Simulation summary

| compound | space group | case | functional | remark | result |
|---|---|---|---|---|---|
| SnSi11 | Pmm2 | - | r²SCANh | - | theoretical direct gap E_g,dir 0.930 eV |
| TlScCdF6 | P312 | on the lattice of CsScCdF6 | r²SCANh | - | theoretical energy gap 6.2 eV |
| Ba2CaSe3 | P-3m1 | - | DFT-LDA | without LO-TO splitting | highest Γ-point phonon frequency 218 cm-1 |
| H4FeO2Br2 | C2/m | - | LDA+U | - | cell volume per atom 12 Å3/atom |
| Rh2PdZn3 | P4/mmm | +1% biaxial strain in the (100) plane | r²SCAN+D3(BJ)-ATM | - | cell volume per atom 13 Å3/atom |
| NiAlGe | F-43m | - | HSE06 hybrid DFT | - | cell volume per atom 15 Å3/atom |
| RbNa2P | R-3m | - | DFT (PBEsol) | - | bulk modulus B_0 14 GPa |
| W2MoGeC4 | P3m1 | +0.5% biaxial strain in the (11-20) plane | PET-OMat-S (machine-learned potential) | without LO-TO splitting | highest Γ-point phonon frequency 674 cm-1 |